{"compound": "rhombohedral AlBi2Se4", "space_group": "R-3m, #166", "system": "on the lattice of InBi2Se4", "method": "LDA", "N(E) within ~0.2 eV of EF [states/eV per atom]": 0.534}
{"compound": "Fe3Ir", "space_group": "P63/mmc", "method": "GGA-PBEsol", "N(E) within ~0.2 eV of EF [states/eV per atom]": 1.192}